First-principles data

We ran r2SCAN on Ta11Rh4 (P42/mnm) and found that its ρ_calc is 15.76 g/cm³, its energy relative to competing phases is 18 meV per atom, its E_coh is 7.64 eV atom⁻¹ and its electronic DOS g(EF) is 0.67 per eV per atom. When NiFeV4O12 (C2/m, #12) is calculated with r2SCAN, the ρ_calc is 4.24 g/cm³, the energy relative to competing phases is 32 meV per atom and the E_coh is 5.71 eV atom⁻¹. We ran r2SCAN on PdZn3 (Pm-3m, #221) and found that its ρ_calc is 9.06 g/cm³, its energy relative to competing phases is 22 meV per atom, its E_coh is 2.48 eV atom⁻¹ and its electronic DOS g(EF) is 0.27 per eV per atom. We ran r2SCAN on Cs2Mn2C12O12·2H2O (P21/c) and found that its ρ_calc is 3.08 g/cm³, its energy relative to competing phases is 123 meV per atom and its E_coh is 5.48 eV atom⁻¹. We ran r2SCAN on full-Heusler LiIrGa2 and found that its ρ_calc is 10.27 g/cm³, its energy relative to competing phases is -9 meV per atom, its E_coh is 4.13 eV atom⁻¹ and its electronic DOS g(EF) is 0.36 per eV per atom. We ran r2SCAN on KLaAu2Sb2 (P-3m1, #164) and found that its ρ_calc is 7.66 g/cm³, its energy relative to competing phases is -27 meV per atom, its E_coh is 3.66 eV atom⁻¹ and its electronic DOS g(EF) is 0.16 per eV per atom. We ran r2SCAN on CsCl-type ScPd and found that its ρ_calc is 7.03 g/cm³, its E_coh is 4.97 eV atom⁻¹ and its electronic DOS g(EF) is 0.597 per eV per atom. When Sc5C (R-3m) is calculated with r2SCAN, the ρ_calc is 3.02 g/cm³, the energy relative to competing phases is 38 meV per atom, the E_coh is 4.88 eV atom⁻¹ and the electronic DOS g(EF) is 0.72 per eV per atom. When Li3MnNb4O12 (P1) is calculated with r2SCAN, the ρ_calc is 4.88 g/cm³, the energy relative to competing phases is 35 meV per atom, the E_coh is 6.08 eV atom⁻¹ and the electronic DOS g(EF) is 0.21 per eV per atom. When Sc3TcGa2 (P-3m1, #164) is calculated with r2SCAN, the ρ_calc is 5.74 g/cm³, the energy relative to competing phases is -38 meV per atom, the E_coh is 4.63 eV atom⁻¹ and the electronic DOS g(EF) is 0.25 per eV per atom. We ran r2SCAN on Fe8Al (I4/mmm, #139) and found that its ρ_calc is 7.34 g/cm³, its energy relative to competing phases is 28 meV per atom, its E_coh is 4.61 eV atom⁻¹ and its electronic DOS g(EF) is 0.62 per eV per atom. We ran r²SCAN+U on Sr23CdNi24O72 (Cm, #8) and found that its ρ_calc is 5.41 g/cm³ and its energy relative to competing phases is 9 meV per atom.